First-principles data

A neutral Se vacancy in PbCdSSe [R3m] (28-atom cell, from the pure elements) was studied in rev-vdW-DF2, where its defect formation enthalpy ΔH<sub>f</sub> equals 2.18 eV.
The Tl<sub>Pd</sub><sup>0</sup> defect (12-fold site) in TlPd<sub>5</sub>As [P4/mmm] (28-atom cell, from the pure elements) was studied in PBE (remark: doubtful: it includes the strain energy of another functional's geometry), where its defect formation enthalpy ΔH<sub>f</sub> equals 1.93 eV.
Within PET-OMat-S (machine-learned potential), the Ge<sub>i</sub><sup>0</sup> defect in GeSiCSn [R3m] (28-atom cell, from the pure elements) is found to have a defect formation enthalpy ΔH<sub>f</sub> of 3.81 eV.
Within PBEsol, a neutral vanadium-on-Mg antisite (site 1 of 2) in VGaMg<sub>2</sub>P<sub>4</sub> [I-4] (32-atom cell, from the pure elements) is found to have a defect formation enthalpy ΔH<sub>f</sub> of 1.35 eV.
The V<sub>S</sub><sup>0</sup> defect (next to 3 Ti) in SnTiS<sub>4</sub> [P-3m1] (24-atom cell, from the pure elements) was studied in SevenNet-0+D3(BJ) (machine-learned potential), where its defect formation enthalpy ΔH<sub>f</sub> equals 2.06 eV.
The V<sub>Zn</sub><sup>0</sup> defect (site 1 of 3) in Zn<sub>3</sub>Cd<sub>2</sub>MgO<sub>6</sub> [P3m1] (36-atom cell, from the pure elements) was studied in PET-OMat-S (machine-learned potential), where its defect formation enthalpy ΔH<sub>f</sub> equals 5.22 eV.
The V<sub>In</sub><sup>0</sup> defect (site 3 of 3) in GaIn<sub>3</sub>O<sub>6</sub> [R3] (40-atom cell, from the pure elements) was studied in PBE, where its defect formation enthalpy ΔH<sub>f</sub> equals 8.06 eV.
The As<sub>In</sub><sup>0</sup> defect in GaInPAs [R3m] (under -0.75% of biaxial strain in the (0001) plane (on the ordered crystal's own axes), 28-atom cell, from the pure elements) was studied in PBE, where its defect formation enthalpy ΔH<sub>f</sub> equals 1.60 eV.
Within MACE-MPA-0 (machine-learned potential), a neutral O vacancy (4-fold site) in Sr2GaSbO6 [I4/m] (40-atom cell, from the pure elements) is found to have a defect formation enthalpy ΔH<sub>f</sub> of 3.52 eV.
The Ta<sub>W</sub><sup>0</sup> defect in WTaS<sub>2</sub>Se<sub>2</sub> [P3m1] (24-atom cell, from the pure elements) was studied in r2SCAN+D3(BJ), where its defect formation enthalpy ΔH<sub>f</sub> equals -0.95 eV.
Within rSCAN, the V<sub>Si</sub><sup>0</sup> defect (next to 4 Mo, 5 Si and 1 W) in MoWNbSi<sub>6</sub> [I4mm] (36-atom cell, from the pure elements) (remark: doubtful: it includes the strain energy of another functional's geometry) is found to have a defect formation enthalpy ΔH<sub>f</sub> of 3.10 eV.
The Cu<sub>i</sub><sup>0</sup> defect in beta-Ge<sub>3</sub>N<sub>4</sub> [P6<sub>3</sub>/m] (28-atom cell, N-rich) was studied in PBEsol+D3(BJ) (remark: doubtful: it includes the strain energy of another functional's geometry), where its defect formation enthalpy ΔH<sub>f</sub> equals 2.98 eV.
Within PBE, the Te<sub>Pt</sub><sup>0</sup> defect (next to 1 S, 3 Se and 2 Te) in Pt<sub>2</sub>SSe<sub>2</sub>Te [Cm] (36-atom cell, from the pure elements) (remark: doubtful: it includes the strain energy of another functional's geometry) is found to have a defect formation enthalpy ΔH<sub>f</sub> of 2.15 eV.
A neutral Li interstitial in alpha-Ga2O3 [R-3c] (40-atom cell, O-rich) was studied in r2SCAN+rVV10 (remark: doubtful: it includes the strain energy of another functional's geometry), where its defect formation enthalpy ΔH<sub>f</sub> equals 1.16 eV.
The Ge<sub>C</sub><sup>0</sup> defect (next to 4 Si) in GeSiC<sub>2</sub> [P3m1] (32-atom cell, from the pure elements) was studied in PBE+D3(BJ) (remark: doubtful: it includes the strain energy of another functional's geometry), where its defect formation enthalpy ΔH<sub>f</sub> equals 4.28 eV.
Within r2SCAN+D4, the V<sub>Ga</sub><sup>0</sup> defect (site 3 of 3) in AlGa<sub>3</sub>O<sub>6</sub> [R3] (40-atom cell, from the pure elements) (remark: doubtful: it includes the strain energy of another functional's geometry) is found to have a defect formation enthalpy ΔH<sub>f</sub> of 9.87 eV.
The V<sub>Mo</sub><sup>0</sup> defect (next to 3 S and 3 Se) in Mo<sub>2</sub>S<sub>2</sub>SeTe [P3m1] (24-atom cell, from the pure elements) was studied in LDA (remark: doubtful: it includes the strain energy of another functional's geometry), where its defect formation enthalpy ΔH<sub>f</sub> equals 5.81 eV.
Within LDA, the Te<sub>Se</sub><sup>0</sup> defect (site 3 of 5) in a sheet of ZrHf<sub>2</sub>Se<sub>5</sub>Te (27-atom cell, from the pure elements) (remark: doubtful: it includes the strain energy of another functional's geometry) is found to have a defect formation enthalpy ΔH<sub>f</sub> of 0.83 eV.
The Bi<sub>i</sub><sup>0</sup> defect in BaPd<sub>2</sub>SbBi [Pmm2] (30-atom cell, from the pure elements) was studied in PBEsol (remark: doubtful: it includes the strain energy of another functional's geometry), where its defect formation enthalpy ΔH<sub>f</sub> equals 1.45 eV.
A neutral P vacancy in CaZnPI [R3m] (28-atom cell, from the pure elements) was studied in LDA (remark: doubtful: it includes the strain energy of another functional's geometry), where its defect formation enthalpy ΔH<sub>f</sub> equals 3.77 eV.
Within r2SCAN, the V<sub>Al</sub><sup>0</sup> defect (site 2 of 3) in Al<sub>6</sub>NbTi [Cmmm] (48-atom cell, from the pure elements) is found to have a defect formation enthalpy ΔH<sub>f</sub> of 2.91 eV.
The V<sub>Si</sub><sup>0</sup> defect (13-fold site) in Ru<sub>5</sub>Si<sub>3</sub> [Pbam] (32-atom cell, Si-rich) was studied in PBE, where its defect formation enthalpy ΔH<sub>f</sub> equals 3.52 eV.
The V<sub>La</sub><sup>0</sup> defect in LaSi<sub>2</sub>TaO<sub>8</sub> [I-4m2] (48-atom cell, from the pure elements) was studied in vdW-DF-cx (remark: doubtful: it includes the strain energy of another functional's geometry), where its defect formation enthalpy ΔH<sub>f</sub> equals 14.29 eV.
The V<sub>In</sub><sup>0</sup> defect in InLuLi<sub>2</sub> [Fm-3m] (32-atom cell, from the pure elements) was studied in PBE, where its defect formation enthalpy ΔH<sub>f</sub> equals 3.64 eV.
Within PBEsol, the V<sub>Al</sub><sup>0</sup> defect (next to 1 As and 3 P) in Al<sub>5</sub>P<sub>4</sub>As [Cm] (30-atom cell, from the pure elements) (remark: doubtful: it relaxed to a cell whose proportions differ from the given one's by over 8%) is found to have a defect formation enthalpy ΔH<sub>f</sub> of 4.83 eV.
The V<sub>Hf</sub><sup>0</sup> defect (site 4 of 4) in Hf<sub>8</sub>N<sub>5</sub> [P-4m2] (26-atom cell, N-rich) was studied in PET-MAD-S 1.6 (machine-learned potential), where its defect formation enthalpy ΔH<sub>f</sub> equals 1.10 eV.
The H<sub>i</sub><sup>0</sup> defect in Al<sub>9</sub>Nb<sub>2</sub>Ta [Immm] (36-atom cell, from the pure elements) was studied in SevenNet-0 (machine-learned potential), where its defect formation enthalpy ΔH<sub>f</sub> equals 0.39 eV.
The Ta<sub>Nb</sub><sup>0</sup> defect in Nb<sub>2</sub>Ta<sub>3</sub>C<sub>5</sub> [C2/m] (30-atom cell, from the pure elements) was studied in PBEsol, where its defect formation enthalpy ΔH<sub>f</sub> equals -0.04 eV.
The V<sub>Si</sub><sup>0</sup> defect in BaSi<sub>2</sub> [P6/mmm] (36-atom cell, Ba-rich) was studied in PBE (remark: doubtful: it includes the strain energy of another functional's geometry), where its defect formation enthalpy ΔH<sub>f</sub> equals -0.46 eV.
The V<sub>Si</sub><sup>0</sup> defect in Li<sub>2</sub>Si [R-3m] (24-atom cell, Si-rich) was studied in PET-OMat-S (machine-learned potential), where its defect formation enthalpy ΔH<sub>f</sub> equals 0.93 eV.
Within PBEsol, a neutral N vacancy (next to 4 Al) in ScAl2N3 [P63mc] (48-atom cell, from the pure elements) is found to have a defect formation enthalpy ΔH<sub>f</sub> of 5.34 eV.
Within LDA, a neutral H interstitial in Ge [P43212] (24-atom cell, from the pure elements) (remark: doubtful: it includes the strain energy of another functional's geometry) is found to have a defect formation enthalpy ΔH<sub>f</sub> of 0.47 eV.